{"formula": "monoclinic HfO2", "case": "magnesium–lithium complex (Mg(Hf)–Li(i)), charge -1, atom: Li with 5 O at 1.90 to 2.07 Å, 1 Mg at 2.30 Å and 1 Hf at 2.71 Å, part of the defect", "xc": "r2SCAN ΔSCF", "remark": "such values missed their lab check, which had only other elements", "Li 1s XPS chemical shift vs. Li on the Hf site (q = -3) [eV]": 0.52, "initial-state Li 1s binding-energy shift with respect to the Li_Hf defect with charge -3 [eV]": 1.12, "final-state contribution to the Li 1s core-level shift relative to Li on the Hf site in charge state -3 [eV]": -0.60}
{"formula": "β-Ga2O3", "case": "carbon–lithium complex (CO–LiGa), charge +2, on the O site with 3 Ga at 1.84 to 1.94 Å, the O site with 4 Ga at 1.87 to 2.07 Å and the Ga site with 6 O at 1.94 to 2.08 Å, atom: Li with 4 O at 1.81 to 2.25 Å and 1 C at 2.39 Å, part of the defect", "xc": "HSE06 ΔSCF on r2SCAN geometries", "remark": "such values missed their lab check, which had only other elements", "Li 1s XPS chemical shift vs. Li on the Ga site (q = -2) [eV]": 2.12}